DFT results

formula & symmetry & case & method & remark & result & expt. \\
\hline
AuAlS2 & P42/m & - & GGA-PBEsol & doubtful: it relaxed to a cell whose proportions differ from the given one's by over 8% & total (electronic + ionic) dielectric constant 6.2 & - \\
Hf$_7$AlC$_2$N$_2$ & Pmm2 & pressure: 4 GPa & r2SCAN meta-GGA & - & mean atomic volume 14.9 Å^3/atom & - \\
Ga$_7$Ge$_5$ & Cm & - & r2SCAN meta-GGA & - & mean atomic volume 18.4 Å^3/atom & - \\
β-trigermanium tetranitride & - & under +1.2% shear between [1$\bar{1}$00] and [11$\bar{2}$0] & AM05 & doubtful & harmonic mean of the directional hole effective masses 5.804 m₀ & - \\
NaFeP & P4/nmm & pressure: 1.5 GPa & r2SCAN-L & - & electronic density of states near the Fermi level (within about 0.2 eV) 0.410 states/eV per atom & - \\
Ca4SbBr5 & C2/m & +3% uniaxial strain along [010] & GGA-PBEsol & - & mean atomic volume 32.8 Å^3/atom & - \\
MnIrZn$_4$ & C2/m & +1% [100] uniaxial strain & r2SCAN meta-GGA & - & longest Mn bond length in the first coordination shell 2.799 Å; mean lateral strain ε$_{lat}$ -0.277 % & - \\
Sn4H8N2S2 & C2/c & - & DFT-LDA & - & harmonic mean of the directional hole effective masses 2.789 m₀ & - \\
Ba2ZnSO6 & R-3m & - & HSE06 hybrid DFT & - & formation energy -1.92 eV atom⁻¹ & - \\
Cd$_3$Hg$_2$ZnTe$_6$ & Cm & (001) in-plane biaxial strain of -3% & HSE06 hybrid DFT & - & theoretical E$_{gap}$ 0.94 eV & - \\
HfCrIr$_6$ & P4/mmm & at the lattice parameters of HfCrPt$_6$ & r2SCAN meta-GGA & - & magnetic moment 0.12 μB per atom & - \\
C7H7ClO4 & P-1 & at 2 GPa & PBEsol+D3(BJ) & - & theoretical E$_{gap}$ 2.39 eV & - \\
Be$_2$Si$_2$P$_3$Bi & C2 & - & PET-OMAD-S (machine-learned potential) & - & B$_0$ 81 GPa & - \\
In$_3$AlN$_2$Sb$_2$ & Cm & - & HSE06 hybrid DFT & doubtful: it includes the strain energy of another functional's geometry & formation energy 0.06 eV atom⁻¹ & - \\
PtNiCu$_3$Al$_5$ & P4mm & - & r2SCAN+rVV10 & - & formation energy -0.46 eV atom⁻¹ & - \\
HfZrTi$_2$Pd$_2$ & I4/mmm & I4/mmm configuration, 100% heteroatomic pairs & r2SCAN meta-GGA & - & electronic density of states near the Fermi level (within about 0.4 eV) 0.703 states/eV per atom & - \\
Rb$_2$GeBr$_4$ & I4/mmm & - & HSE06 hybrid DFT & - & mean atomic volume 37.5 Å^3/atom & - \\
RuCoSi & P4/nmm & (001) in-plane biaxial strain of +3% & GGA-PBEsol & - & a-axis length 3.614 Å; c-axis length 5.670 Å; density ρ 8.435 g/cm^3; mean NN distance 2.310 Å; shortest Co nearest-neighbour distance 2.307 Å; longest Co bond length in the first coordination shell 2.636 Å & - \\
Na2PbI4 & Imma & - & HSE06 hybrid DFT & - & m$_e$* 0.21 m₀ & - \\
Zr$_2$Sn$_2$S$_5$Se$_3$ & P3m1 & pressure: 2 GPa & HSE06+D3 & - & mean atomic volume 22.7 Å^3/atom & - \\
MnSeO$_5$ & C2/c & - & GGA-PBEsol & - & electronic density of states near the Fermi level (within about 0.4 eV) 0.274 states/eV per atom; spin polarization near the Fermi level 30.69 %; maximum site-projected spin moment 2.480 μ_B & - \\
rock-salt stannous telluride & - & -1.6% [001] uniaxial strain & HSE12 & - & theoretical E$_{gap}$ 0.24 eV & unstrained SnTe (NaCl type, Fm-3m): band gap 0.3 eV \\
MgSn$_2$HgSe$_4$ & P2/m & - & PET-OMat-S (machine-learned potential) & - & B$_0$ 52 GPa & - \\
Co$_2$In$_3$Ni$_2$ & R3m & - & SevenNet-l3i5 (machine-learned potential) & - & C11 73.95 GPa; C12 81.41 GPa; C13 85.59 GPa; C33 162.0 GPa; C44 10.83 GPa & - \\